Simulation summary

Within HSE06-D3(BJ)//r2SCAN+rVV10, the reaction PH3(g) + CH3* → PH2* + CH4(g) (exchange with a surface group; the molecule's H atom bonds to the surface group's C atom, and the rest of the molecule stays on the surface) at a surface In atom at the trench's edge on otherwise clean InAs(001)-β2(2×4) (a neighbouring As bears H, 2.96 nm² cell) (remark: not checked against measurements) is found to have a ΔE‡ (from the adsorbed state) of 1.23 eV, a ΔETS with reactants at infinite separation as reference of 0.37 eV and a barrier for the back reaction of the adsorbed products of 1.25 eV.
Within HSE06 hybrid DFT, the (Y_Hf + W_Hf) complex in baddeleyite-type hafnium oxide (lowest-energy configuration for each charge state) (remark: not checked against measurements) is found to have a charge-state transition level (0/-) referenced to the VBM of 3.71 eV, a pressure dependence of the (0/-1) level above EV, d(ET − EV)/dP of 14 meV/GPa and a rate of change with pressure of EC − ET for the (0/-1) level of -14 meV/GPa.
solid Y(C13H28N3)(C5H5)2 (C13H28N3 has SMILES CC(C)N=C([N-]C(C)C)N(C(C)C)C(C)C) (molecular crystal in the P21/c structure, primitive cell of 4 formula units) was studied in rev-vdW-DF2 (remark: this method missed its lab check on differences between like compounds; this functional's sublimation energies depend on the pseudopotentials), where its static sublimation energy without vibrational contributions equals 143.1 kJ mol⁻¹, its molar enthalpy of sublimation at T = 298 K, taken as the electronic sublimation energy minus 2RT equals 138.2 kJ mol⁻¹, its intermolecular cohesive energy (molecules fixed in their crystal conformation) equals 148.5 kJ mol⁻¹ and its single-molecule energy change on optimisation in vacuo from the solid-state geometry equals -5.4 kJ mol⁻¹.
the gas-phase ligand exchange WH3Br2 + AlH3 → WH4Br + AlH2Br was studied in ωB97X-D3(BJ), where its interatomic distance R(W-H) of the newly created bond in the first product equals 1.68 Å, its Mayer bond order of the new W-H bond in the first product equals 0.95, its Hirshfeld stockholder charge on the first product's tungsten atom equals 0.39 e, its r_Al–Br (new bond in product 2) equals 2.25 Å, its Al-Br Mayer BO (bond formed, product 2) equals 1.18 and its Al Hirshfeld charge (product 2) equals 0.49 e.
The band of the rock of NH2 bonded to Si (mixed with the motion of the slab's own bonds; 7 modes per cell) at the reacting site before the step N-H* + HfI4 → N-HfI3* + HI on β-Si3N4(0001) (NH2: 6.0 nm⁻², NH: 6.0 nm⁻²) (slab model with a cell area of 1.5 nm²) was studied in rev-vdW-DF2 (remark: such values missed their lab check in r2SCAN+rVV10), where its intensity-weighted band center in the harmonic approximation equals 864 1/cm.
Within HSE06-D3(BJ)//r2SCAN+rVV10, the reaction NH3(g) + H* → NH2* + H2(g) (exchange with a surface group; the molecule's H atom bonds to the surface group's H atom, and the rest of the molecule stays on the surface) at a surface In atom on H-covered InN(0001) (H on three top atoms in four, 1.30 nm² cell) (remark: not checked against measurements) is found to have an adsorption energy prior to reaction, negative for binding of -1.64 eV, an overall reaction energy, from separated reactants to separated products of -0.40 eV, an energy change from separated reactants to products still adsorbed on the surface of -0.49 eV and a desorption energy of the gas-phase product of 0.09 eV.
A Zn atom (bonded to 5 O at 1.95 to 2.12 Å) in amorphous ternary oxide containing gallium and zinc in a mole ratio of 1 to 2 (defect-free, melt-quenched sample 6) was studied in HSE06 on r2SCAN geometries (remark: such values missed their lab check; a learned potential made the glass), where its ⁶⁷Zn quadrupolar coupling constant C_Q equals -22.7 MHz.
Within r2SCAN+rVV10, a neutral Sb atom on As's site in clean GaAs(001)-c(4×4)β, strained by −3.0% in its plane (1.20 nm² simulation cell) (remark: this method missed its lab check) is found to have an E_seg, L8 → L1 (negative if favorable) of -0.96 eV, a segregation energy from the eighth atomic layer to the second atomic layer (a fourfold site next to two anions) (negative if favourable) of -0.44 eV, a segregation energy from the eighth atomic layer to the second atomic layer (a threefold site next to one anion) (negative if favourable) of -0.58 eV, a ΔE_seg from layer 8 to layer 4 (negative values favour segregation) of -0.18 eV and an E_seg(8→6) (negative = favourable) of 0.03 eV.
An O atom (neighbours In at 2.16 Å (which has 5 O), In at 2.21 Å (6 O), In at 2.22 Å (6 O), In at 2.31 Å (5 O)) in amorphous ternary oxide containing indium and gallium in a mole ratio of 2 to 1 (pristine structure from quench run 3, 1 eV line broadening, absolute energy scale set by the measured peak of ZnO) was studied in r2SCAN with half a core hole (remark: such values missed their lab check; a learned potential made the glass), where its O K-edge absorption threshold (taken at a cross-section of 0.25 Mb) equals 531.49 eV, its centre of gravity of the oxygen K-edge X-ray absorption spectrum over 528–548 eV equals 538.14 eV, its 1st peak energy in O K-XANES (of 3 peaks) equals 533.2 eV, its energy of the 2nd of 3 peaks in the O K-edge XANES equals 538.4 eV and its energy position of peak 3 of 3 in the O K-edge absorption spectrum equals 546.2 eV.
Within rev-vdW-DF2, the reaction Al(CH3CH(CH2)CH3)(Cp)* → Al(Cp)* + CH3CH(CH2)CH3* on Al-terminated γ-TiAl(110) (remark: this method missed its lab check; no saddle, as the path falls straight to the products) is found to have a barrier along the proposed path, relative to the adsorbed reactant of 0.15 eV.
Within TASK on r2SCAN geometries, InAlP2 in the P-4m2 structure with 12.5% Mg occupancy of the Al sublattice (1.4×10²¹ cm⁻³) (non-SOC calculation, ordered alloy host at its undoped r2SCAN lattice constants, periodic neutral impurity array) (remark: not checked against measurements) is found to have an rms hole–impurity matrix element times supercell volume at momentum transfer 0.78 Å⁻¹, 0.21 eV from the band edge of 40 eV Å³.
The C-S pair (interstitial C and S on Ru's site) in Ru in P63/mmc (96-site supercell, 1.77 Å apart, sharing no host neighbours, C beside 4 Ru) was studied in r2SCAN meta-GGA, where its change in total relaxation volume on association of the two defects equals -3.2 Å^3, its max. displacement of a matrix atom equals 0.18 Å, its partial charge on carbon from Bader analysis equals -0.66 e, its d_min(C-Ru) equals 2.04 Å, its partial charge on sulfur from Bader analysis equals -0.28 e and its d_min(S-Ru) equals 2.21 Å.
Within HISS, interstitial H near the interface of SiO2 on Si0.5Ge0.5(001) strained to Si (8.6 Å into the Si0.5Ge0.5 from interface 1, bonded to 1 Ge + 1 Si at charge +1, bonded to 1 Si at charge -1) (remark: one site in one model; a metastable level in HSE06; includes a wider rearrangement of the stack; the same calculation in HSE06 missed its lab check) is found to have an Et − Ev (+1/0), Si0.5Ge0.5 of 0.78 eV and an Et − Ev (0/-1), Si0.5Ge0.5 of 0.20 eV.
the reaction Ta(HCl)NCl3* → TaNCl3* + HCl* on N-terminated ε-TaN(10-11) was studied in RPBE//rev-vdW-DF2 (remark: a reactant or product has no intact minimum; the top lies below the separated reactants or products), where its activation energy (Ea) relative to the adsorbed reactant state equals -0.05 eV.
An N atom (in C6H18N3Sn; bonded to 2 C and Sn; one of 2 alike) of the adsorbed product of the step N-H* + Sn(NMe2)4 → N-Sn(NMe2)3* + HNMe2 on (10-10) surface of AlN with one NH2 group bound to each outermost aluminum atom and one hydrogen atom to each outermost nitrogen atom (adsorbate coverage of 1.08 per nm²) was studied in r2SCAN ΔSCF on r2SCAN+rVV10 geometries (remark: its lab check passed, but had no case like this; the product may have lower forms), where its N 1s binding energy (referenced to the vacuum level of the adsorbate-free surface, calibrated to one measured line) equals 401.33 eV, its ΔEB(N 1s) relative to the substrate line equals 0.46 eV, its N 1s core-level shift excluding final-state screening, relative to the same line of the substrate equals -0.04 eV and its N 1s final-state shift vs. the substrate line equals 0.50 eV.
a parallel bilayer of GaSe-type AlSe on HfSe2 in AbC CaaC stacking (stacking sequence read from the bottom up, capital letters denote anions, lattice-matched by strain) was studied in HSE06-D3(BJ) on r2SCAN+rVV10 geometries (remark: not checked against measurements; sensitive to the layer spacing, which this method didn't relax), where its energy relative to AbC AbbA stacking equals 113.86 meV per unit cell.
Within r2SCAN molecular dynamics, the recoil ejection of TiO from the surface of TiN(100) with each replaced N exchanged for 2 O, 1.4 per nm², starting from the bare surface (E_kick = 12.45 eV away from the surface along its normal, on TiO as a whole incl. bridging ligands, single run, 4 Ti-N and 4 O-Ti anchoring bonds, Ti 2.24 Å below the topmost atom, 0.71 nm² cell, 0 K) is found to have a sum of the sphere-projected local magnetic moments on the TiO at 8.82 fs of 0.76 μB, a sum of the sphere-projected local magnetic moments on the TiO at 18.4 fs of 1.04 μB, a sum of the sphere-projected local magnetic moments on the TiO at 29.06 fs of 1.20 μB, a sum of the sphere-projected local magnetic moments on the TiO at 42.02 fs of 1.08 μB, a sum of the sphere-projected local magnetic moments on the TiO at 60.04 fs of 1.41 μB and a sum of the sphere-projected local magnetic moments on the TiO at 82.49 fs of 1.42 μB.
Within r2SCAN meta-GGA, an O atom (bonded to 1 In and 2 Ga; 2.74 Å from the defect) at an O vacancy (charge 0; the missing O was bonded to 2 In, 1 Ga and 1 Zn; nearest metals Zn at 1.7 Å, In at 2.1 Å, In at 2.1 Å, Ga at 2.5 Å and In at 3.3 Å) in amorphous In-Ga-Zn oxide (In:Ga:Zn = 1:2:1) (remark: such values missed their lab check; a learned potential made the glass) is found to have an oxygen-17 quadrupolar coupling C_Q of 5.77 MHz and an asymmetry ηQ of the quadrupole coupling tensor of 0.47.
Within LAK on r2SCAN geometries, an O atom (bonded to 4 Zn; 3.97 Å from the defect) at interstitial H (charge +1; as a hydroxyl; nearest metals Zn at 2.4 Å, Zn at 2.4 Å, Zn at 2.5 Å, Zn at 2.7 Å and In at 2.7 Å) in amorphous oxide with a metal composition of In:Ga:Zn = 1:1:4 (remark: such values missed their lab check; a learned potential made the glass) is found to have an oxygen-17 quadrupolar coupling C_Q of 3.64 MHz.
Within r2SCAN+rVV10//rev-vdW-DF2, Si3H8(ads) → SiH3SiH2SiH2(ads) + H(ads) on MoSi2(112) (tetragonal, Si termination, Cl precoverage 8.1 nm⁻²) (periodic surface cell of 1.24 square nanometres) (remark: the same calculation in rev-vdW-DF2 missed its lab check on clean surfaces' barriers; the layer has a lower arrangement that the search missed; the surface itself rearranges; the layer rearranges into a higher form than its reference, and a lower one may exist; may include a further rebuilding of the surface; it binds differently on the clean surface) is found to have a change in transition-state energy from the clean surface, with both energies relative to the gas of 1.30 eV.
EtSH adsorbed on fluorinated α-Al2O3(1-102), with 8.2 terminal F and 8.2 bridging F per nm² (undissociated, 0.82 molecules/nm²) was studied in r2SCAN+rVV10 (remark: the surface is metastable, as it has a lower form; a bond of the surface opens), where its surface distortion energy equals 1.49 eV, its adsorbate deformation energy equals 0.06 eV, its adsorbate-surface interaction energy E_int at the adsorbed geometry equals -2.35 eV and its E_ads,nl (nonlocal dispersion part of the adsorption energy) equals -0.30 eV.
Vacancy-mediated Hf diffusion in Nb4N3 in I4/mmm, no. 139 (Nb sublattice, paired with V_Nb, rich limits at the elemental references or the onset of spontaneous vacancy formation, other compounds not considered) was studied in optB86b-vdW on r2SCAN geometries (remark: the same calculation in r2SCAN missed its lab check; diffusion in real samples may be far faster), where its Nb-rich activation energy for diffusion via equilibrium vacancies equals 5.81 eV and its N-rich activation energy for diffusion via equilibrium vacancies equals 3.79 eV.
Within ωB97M-V//ωB97X-D3(BJ), TiBr4 + In(CH3)3 → Ti(CH3)Br3 + In(CH3)2Br (gas-phase ligand exchange) (remark: not checked against measurements; part of the path wasn't followed, so the barrier may be higher) is found to have an activation enthalpy ΔH‡ at 298 K relative to separated reactants (singlet pathway) of 4.1 kJ mol⁻¹.
perovskite (BaTiO3)_8 containing 4 substitutional Pb at Ba positions (one SQS supercell relaxed to zero stress, P42mc symmetry, apc ≤ bpc ≤ cpc, monodomain, fixed-strain response at T = 0 K) was studied in DFT (PBEsol) (remark: the same calculation in r2SCAN+rVV10 missed its lab check; the cell is polar, so this may be a frozen ferroelectric's response), where its directionally averaged static relative permittivity εr equals 133, its zero-frequency relative permittivity along a equals 185, its static dielectric tensor component εbb equals 185 and its static relative permittivity along the c axis equals 28.8.
the gas-phase reaction Ni(CH2CHCH2)Cp + SiCl4 → NiCpCl + SiCl3CH2CHCH2 was studied in PW6B95-D3(BJ)//ωB97X-D3(BJ) (remark: not checked against measurements), where its enthalpy barrier at 298 K with respect to the free reactants on the triplet potential energy surface equals 104.1 kJ mol⁻¹.
Within binary-encounter-Bethe (BEB) theory on G0W0 levels//ωB97X-D3(BJ), gaseous BCl(NH3) (name: amminechloroboron) (remark: not checked against measurements) is found to have a 8 eV total electron ionisation (EI) cross-section of 0.235 Å², a 10 eV total electron ionisation (EI) cross-section of 0.881 Å², a 12 eV total electron ionisation (EI) cross-section of 1.47 Å², a 15 eV total electron ionisation (EI) cross-section of 2.78 Å², a 20 eV total electron ionisation (EI) cross-section of 4.70 Å² and a 30 eV total electron ionisation (EI) cross-section of 7.39 Å².
Within HSE06 on r2SCAN geometries, an O atom (bonded to 2 In and 1 Ga at 1.81 to 2.13 Å) in amorphous In-Ga-Zn oxide (In:Ga:Zn = 3:2:1) (defect-free, quenched sample 4) (remark: such values missed their lab check; a learned potential made the glass) is found to have an oxygen-17 quadrupolar coupling C_Q of 5.65 MHz.
Within r2SCAN+rVV10, a free-standing ZrO2 slab (parent phase: monoclinic P21/c, orientation: (-111), cation layers: 6) (clean, 1 Sn-for-Zr substitution per surface cell of 44 Å², dopants in the outermost cation layer) (remark: this method missed its lab check) is found to have a segregation energy from the film's middle (negative if favorable) of -0.308 eV per Sn.
Within HSE06 hybrid DFT, the (C_B + Al_B) complex in h-boron nitride in P63/mmc, no. 194 (at the measured lattice, charge 0, spin 1/2, about C1 symmetry, nucleus: B with 3 N at 1.42 to 1.48 Å, 2.49 Å from the atom with the most spin) (remark: in a test radical the isotropic part was over 25% off the all-electron value) is found to have an isotropic component of the boron-11 hyperfine interaction of 6.01 MHz and an axial part b of the boron-11 hyperfine tensor (where A∥ = a + 2b) of 3.50 MHz.
Within r2SCAN meta-GGA, the (O_i + S_Ge) complex in diamond-cubic germanium in Fd-3m, no. 227 (at the measured lattice, charge +1, Cs symmetry, atom: the defect's O, with 2 Ge as neighbours) (remark: the cell may be too small) is found to have a largest wavenumber from the one-atom partial Hessian (rest of the lattice frozen) of 798 1/cm, a single-atom vibrational frequency along the axis of intermediate stiffness with all other atoms frozen of 365 1/cm and an Einstein wavenumber along the softest principal axis (all other atoms fixed) of 117 1/cm.
Within RPBE ΔSCF on r2SCAN+rVV10 geometries, a Co atom (in C10H9Co2O4; bonded to 3 C and Co, and to 2 Ir of the surface; one of 2 alike) of reacted dicobalt hexacarbonyl tert-butylacetylene (split into C10H9Co2O4 (on Ir), 2 × CO (on Ir) and H (on Ir)) on bare Ir(111) surface (adsorbate coverage of 0.63 per nm²) (remark: not checked against measurements; other products may be lower; less sure for a transition metal in a compound) is found to have a core-level Co 2p3/2 binding-energy shift (relative to Co bonded to 5 C and Co in gaseous CCTBA, after adding the adsorbate-free surface's work function) of -2.67 eV.
Within PBE0-D3(BJ)/SMD//B3LYP-D4, the aqueous cleavage of the Ge-Si bond of GeH(SiH3)2-SiH3 (a cluster model of SiGe) by water (helped by H3PO4) (3 further explicit waters, etchant at 1 mol/L, direct path with no adduct) (remark: this method missed its lab check) is found to have a free energy of the pre-reaction complex with respect to the isolated reactants at 25 °C of 33.5 kJ mol⁻¹ and a Gibbs energy ΔG of the post-reactive complex relative to the reactants at infinite separation (25 °C) of 51.3 kJ mol⁻¹.